{"compound": "rhombohedral LaAlO3", "space_group": "R-3c", "system": "Ca on La's site next to Mg on Al's site, charge 0, atom: Ca with 10 O at 2.32 to 2.93 Å, part of the defect", "method": "r²SCAN ΔSCF", "remark": "such values missed their lab check, which had only other elements", "Ca 2p core-level binding energy shift relative to substitutional Ca on the La site in charge state -1 [eV]": -0.27, "initial-state Ca 2p binding-energy shift with respect to the Ca_La defect with charge -1 [eV]": -0.33, "Ca 2p XPS shift due to final-state effects (referenced to calcium substituting for lanthanum in the -1 charge state) [eV]": 0.06}
{"compound": "sapphire (alumina)", "system": "Ca incorporated on the Al sublattice paired with Cl incorporated on the O sublattice, charge 0, atom: Ca with 6 O at 2.02 to 2.85 Å and 1 Cl at 2.49 Å, part of the defect", "method": "r²SCAN ΔSCF", "remark": "such values missed their lab check, which had only other elements", "Ca 2p core-level binding energy shift relative to substitutional Ca on the Al site in charge state -1 [eV]": 0.73, "initial-state Ca 2p binding-energy shift with respect to the Ca_Al defect with charge -1 [eV]": 0.88, "Ca 2p XPS shift due to final-state effects (referenced to calcium substituting for aluminum in the -1 charge state) [eV]": -0.15}